Simulation summary

According to scalar-relativistic r2SCAN, the tellurium–tungsten neutral-atom pair in isolation (unrestricted formalism, lowest electronic state obtained) has a N↑ − N↓ at 1 Å separation of 0.00, a N↑ − N↓ at 1.1 Å separation of 0.00, a N↑ − N↓ at 1.2 Å separation of 0.00, a N↑ − N↓ at 1.3 Å separation of 0.00, a N↑ − N↓ at 1.4 Å separation of 2 and a N↑ − N↓ at 1.5 Å separation of 2.
According to scalar-relativistic Hartree-Fock, the potassium–calcium neutral-atom pair in isolation (unrestricted formalism, lowest electronic state obtained) (remark: unlike r2SCAN's) has a N↑ − N↓ at 1 Å separation of 5 and a N↑ − N↓ at 1.1 Å separation of 5.
According to scalar-relativistic r2SCAN, the palladium–indium neutral-atom pair in isolation (unrestricted formalism, lowest electronic state obtained) has a N↑ − N↓ at 0.8 Å separation of 1, a N↑ − N↓ at 0.9 Å separation of 3, a N↑ − N↓ at 1 Å separation of 3, a N↑ − N↓ at 1.1 Å separation of 3, a N↑ − N↓ at 1.2 Å separation of 3 and a N↑ − N↓ at 1.3 Å separation of 1.
According to scalar-relativistic r2SCAN, the germanium–bromine neutral-atom pair in isolation (unrestricted formalism, lowest electronic state obtained) has a N↑ − N↓ at 0.25 Å separation of 1, a N↑ − N↓ at 0.3 Å separation of 1, a N↑ − N↓ at 0.35 Å separation of 1, a N↑ − N↓ at 0.4 Å separation of 1, a N↑ − N↓ at 0.45 Å separation of 1 and a N↑ − N↓ at 0.5 Å separation of 1.
According to scalar-relativistic r2SCAN, the lithium–silver neutral-atom pair in isolation (unrestricted formalism, lowest electronic state obtained) has a N↑ − N↓ at 1.4 Å separation of 0.00, a N↑ − N↓ at 1.5 Å separation of 0.00, a N↑ − N↓ at 1.6 Å separation of 0.00, a N↑ − N↓ at 1.8 Å separation of 0.00 and a N↑ − N↓ at 2 Å separation of 0.00.
According to scalar-relativistic MP2, the scandium–technetium neutral-atom pair in isolation (unrestricted formalism, lowest electronic state obtained) (remark: less sure, as one determinant describes the pair poorly; unlike r2SCAN's) has a N↑ − N↓ at 1.8 Å separation of 0.00.
At the scalar-relativistic Hartree-Fock level, the calcium–manganese neutral-atom pair in isolation (unrestricted formalism, lowest electronic state obtained) (remark: unlike r2SCAN's) shows a N↑ − N↓ at 1.2 Å separation of 3, a N↑ − N↓ at 1.3 Å separation of 3, a N↑ − N↓ at 1.4 Å separation of 3, a N↑ − N↓ at 2 Å separation of 5, a N↑ − N↓ at 2.2 Å separation of 5 and a N↑ − N↓ at 2.6 Å separation of 7.
According to scalar-relativistic PBE0, the nickel–molybdenum neutral-atom pair in isolation (unrestricted formalism, lowest electronic state obtained) (remark: unlike r2SCAN's) has a N↑ − N↓ at 2.2 Å separation of 6.
According to scalar-relativistic MP2, the yttrium–cesium neutral-atom pair in isolation (unrestricted formalism, lowest electronic state obtained) (remark: unlike r2SCAN's) has a N↑ − N↓ at 0.6 Å separation of 2, a N↑ − N↓ at 1.1 Å separation of 0.00, a N↑ − N↓ at 1.3 Å separation of 0.00, a N↑ − N↓ at 1.4 Å separation of 2, a N↑ − N↓ at 1.5 Å separation of 2 and a N↑ − N↓ at 1.6 Å separation of 2.
According to scalar-relativistic r2SCAN, the argon–ruthenium neutral-atom pair in isolation (unrestricted formalism, lowest electronic state obtained) has a N↑ − N↓ at 1.3 Å separation of 2, a N↑ − N↓ at 1.4 Å separation of 2, a N↑ − N↓ at 1.5 Å separation of 2, a N↑ − N↓ at 1.6 Å separation of 2, a N↑ − N↓ at 1.8 Å separation of 2 and a N↑ − N↓ at 2 Å separation of 2.
At the scalar-relativistic PBE0 level, the manganese–tantalum neutral-atom pair in isolation (unrestricted formalism, lowest electronic state obtained) (remark: unlike r2SCAN's) shows a N↑ − N↓ at 0.7 Å separation of 0.00.
At the scalar-relativistic r2SCAN level, an isolated pair of neutral Zn and La atoms (lowest electronic state found, spin-unrestricted) shows a N↑ − N↓ at 0.3 Å separation of 1, a N↑ − N↓ at 0.35 Å separation of 1, a N↑ − N↓ at 0.4 Å separation of 1, a N↑ − N↓ at 0.45 Å separation of 3, a N↑ − N↓ at 0.5 Å separation of 3 and a N↑ − N↓ at 0.6 Å separation of 5.
At the scalar-relativistic r2SCAN level, an isolated system of two neutral iron atoms (unrestricted formalism, lowest electronic state obtained) shows a N↑ − N↓ at 1.3 Å separation of 2, a N↑ − N↓ at 1.4 Å separation of 4, a N↑ − N↓ at 1.5 Å separation of 4, a N↑ − N↓ at 1.6 Å separation of 4, a N↑ − N↓ at 1.8 Å separation of 6 and a N↑ − N↓ at 2 Å separation of 8.
At the scalar-relativistic r2SCAN level, the copper–ruthenium neutral-atom pair in isolation (unrestricted formalism, lowest electronic state obtained) shows a N↑ − N↓ at 1.3 Å separation of 1, a N↑ − N↓ at 1.4 Å separation of 1, a N↑ − N↓ at 1.6 Å separation of 3, a N↑ − N↓ at 1.8 Å separation of 3, a N↑ − N↓ at 2 Å separation of 3 and a N↑ − N↓ at 2.2 Å separation of 3.
At the scalar-relativistic r2SCAN level, the carbon–bismuth neutral-atom pair in isolation (unrestricted formalism, lowest electronic state obtained) shows a N↑ − N↓ at 0.5 Å separation of 1, a N↑ − N↓ at 0.6 Å separation of 1, a N↑ − N↓ at 0.7 Å separation of 1, a N↑ − N↓ at 0.8 Å separation of 1, a N↑ − N↓ at 0.9 Å separation of 1 and a N↑ − N↓ at 1 Å separation of 1.
According to scalar-relativistic MP2, an isolated pair of neutral Br and Nb atoms (lowest electronic state found, spin-unrestricted) (remark: unlike r2SCAN's) has a N↑ − N↓ at 1.3 Å separation of 2, a N↑ − N↓ at 1.4 Å separation of 2, a N↑ − N↓ at 1.5 Å separation of 2 and a N↑ − N↓ at 1.6 Å separation of 2.
According to scalar-relativistic Hartree-Fock, an isolated pair of neutral Sn and W atoms (lowest electronic state found, spin-unrestricted) (remark: unlike r2SCAN's) has a N↑ − N↓ at 1.4 Å separation of 4 and a N↑ − N↓ at 1.5 Å separation of 4.
At the scalar-relativistic ωB97M-V level, the gallium–bismuth neutral-atom pair in isolation (unrestricted formalism, lowest electronic state obtained) (remark: unlike r2SCAN's) shows a N↑ − N↓ at 0.4 Å separation of 2, a N↑ − N↓ at 0.45 Å separation of 2, a N↑ − N↓ at 0.5 Å separation of 2 and a N↑ − N↓ at 0.6 Å separation of 0.00.
According to scalar-relativistic r2SCAN, the oxygen–rubidium neutral-atom pair in isolation (unrestricted formalism, lowest electronic state obtained) has a N↑ − N↓ at 0.45 Å separation of 1, a N↑ − N↓ at 0.5 Å separation of 1, a N↑ − N↓ at 0.6 Å separation of 1, a N↑ − N↓ at 0.7 Å separation of 1, a N↑ − N↓ at 0.8 Å separation of 1 and a N↑ − N↓ at 0.9 Å separation of 1.
According to scalar-relativistic MP2, the cesium–bismuth neutral-atom pair in isolation (unrestricted formalism, lowest electronic state obtained) (remark: unlike r2SCAN's) has a N↑ − N↓ at 0.8 Å separation of 4.
At the scalar-relativistic Hartree-Fock level, the tantalum–tungsten neutral-atom pair in isolation (unrestricted formalism, lowest electronic state obtained) (remark: unlike r2SCAN's) shows a N↑ − N↓ at 0.45 Å separation of 3 and a N↑ − N↓ at 0.5 Å separation of 3.
According to scalar-relativistic MP2, the arsenic–lutetium neutral-atom pair in isolation (unrestricted formalism, lowest electronic state obtained) (remark: unlike r2SCAN's) has a N↑ − N↓ at 1.2 Å separation of 0.00.
According to scalar-relativistic r2SCAN, the lithium–mercury neutral-atom pair in isolation (unrestricted formalism, lowest electronic state obtained) has a N↑ − N↓ at 0.4 Å separation of 1, a N↑ − N↓ at 0.45 Å separation of 1, a N↑ − N↓ at 0.5 Å separation of 1, a N↑ − N↓ at 0.6 Å separation of 1, a N↑ − N↓ at 0.7 Å separation of 1 and a N↑ − N↓ at 0.8 Å separation of 1.
According to scalar-relativistic r2SCAN, the sodium–iodine neutral-atom pair in isolation (unrestricted formalism, lowest electronic state obtained) has a N↑ − N↓ at 0.5 Å separation of 2, a N↑ − N↓ at 0.6 Å separation of 0.00, a N↑ − N↓ at 0.7 Å separation of 0.00, a N↑ − N↓ at 0.8 Å separation of 0.00, a N↑ − N↓ at 0.9 Å separation of 0.00 and a N↑ − N↓ at 1 Å separation of 0.00.
At the scalar-relativistic MP2 level, an isolated pair of neutral Mo and Xe atoms (lowest electronic state found, spin-unrestricted) (remark: unlike r2SCAN's) shows a N↑ − N↓ at 0.4 Å separation of 4, a N↑ − N↓ at 0.6 Å separation of 0.00, a N↑ − N↓ at 1.3 Å separation of 0.00 and a N↑ − N↓ at 1.4 Å separation of 0.00.
According to scalar-relativistic ωB97M-V, the nitrogen–magnesium neutral-atom pair in isolation (unrestricted formalism, lowest electronic state obtained) (remark: unlike r2SCAN's) has a N↑ − N↓ at 1.8 Å separation of 3.
According to scalar-relativistic r2SCAN, the krypton–bismuth neutral-atom pair in isolation (unrestricted formalism, lowest electronic state obtained) has a N↑ − N↓ at 1.4 Å separation of 1, a N↑ − N↓ at 1.5 Å separation of 1, a N↑ − N↓ at 1.6 Å separation of 1, a N↑ − N↓ at 1.8 Å separation of 1, a N↑ − N↓ at 2 Å separation of 1 and a N↑ − N↓ at 2.2 Å separation of 1.
According to scalar-relativistic r2SCAN, the vanadium–zinc neutral-atom pair in isolation (unrestricted formalism, lowest electronic state obtained) has a N↑ − N↓ at 1.2 Å separation of 5, a N↑ − N↓ at 1.3 Å separation of 5, a N↑ − N↓ at 1.4 Å separation of 5, a N↑ − N↓ at 1.5 Å separation of 5, a N↑ − N↓ at 1.6 Å separation of 5 and a N↑ − N↓ at 1.8 Å separation of 5.
According to scalar-relativistic r2SCAN, the gold–bismuth neutral-atom pair in isolation (unrestricted formalism, lowest electronic state obtained) has a N↑ − N↓ at 0.45 Å separation of 0.00, a N↑ − N↓ at 0.5 Å separation of 0.00, a N↑ − N↓ at 0.7 Å separation of 0.00, a N↑ − N↓ at 0.8 Å separation of 0.00, a N↑ − N↓ at 0.9 Å separation of 0.00 and a N↑ − N↓ at 1 Å separation of 0.00.
At the scalar-relativistic CCSD(T) level, the bromine–yttrium neutral-atom pair in isolation (unrestricted formalism, lowest electronic state obtained) (remark: less sure, as one determinant describes the pair poorly; unlike r2SCAN's) shows a N↑ − N↓ at 1.2 Å separation of 2.
At the scalar-relativistic r2SCAN level, the yttrium–osmium neutral-atom pair in isolation (unrestricted formalism, lowest electronic state obtained) shows a N↑ − N↓ at 0.9 Å separation of 1, a N↑ − N↓ at 1 Å separation of 1, a N↑ − N↓ at 1.1 Å separation of 1, a N↑ − N↓ at 1.2 Å separation of 1, a N↑ − N↓ at 1.3 Å separation of 1 and a N↑ − N↓ at 1.4 Å separation of 1.
At the scalar-relativistic LDA level, the bromine–iodine neutral-atom pair in isolation (unrestricted formalism, lowest electronic state obtained) (remark: unlike r2SCAN's) shows a N↑ − N↓ at 0.35 Å separation of 0.00 and a N↑ − N↓ at 0.5 Å separation of 4.